crystal; system; theory; remark; result
edge-site SiHF-Si bond of a Si10 cluster model of H-terminated Si(100), oxidized in water by a H₂O₂ + HCl mixture; 3 further explicit waters, etchant at 1 mol/L, its parts already together, one-step oxidation; LC-ωPBE-D3(BJ)/SMD//B3LYP-D4; this method missed its lab check; "Gibbs energy of the reactant complex relative to the separated reactants (25 °C) 30.0 kJ/mol; Gibbs energy of the transition state relative to the separated reactants (3 Si-O bonds form, Si-Si breaks, O-O breaks and 2 H transfers, 25 °C) 102.1 kJ/mol; Gibbs energy of the product complex relative to the separated reactants (25 °C) -476.5 kJ/mol"
hydrolytic cleavage of the germanium–silicon bond of the SiGe model compound Ge(SiH₃)(OH)₂-SiH₃ by H2O in an aqueous medium; 4 further explicit waters, in pure water, associative path; ωB97M-V/SMD//B3LYP-D4; this method missed its lab check; "Gibbs energy of the reactant complex relative to the separated reactants (25 °C) 15.3 kJ/mol; Gibbs energy of the first intermediate relative to the separated reactants (adduct, 25 °C) 90.3 kJ/mol; Gibbs energy of the second transition state relative to the separated reactants (Ge-Si breaks, 25 °C) 153.4 kJ/mol; Gibbs energy of the second intermediate relative to the separated reactants (with the bond broken and a new group on the center, 25 °C) 149.4 kJ/mol; Gibbs energy of the third transition state relative to the separated reactants (H transfer, 25 °C) 157.3 kJ/mol; Gibbs energy of the product complex relative to the separated reactants (25 °C) -13.6 kJ/mol"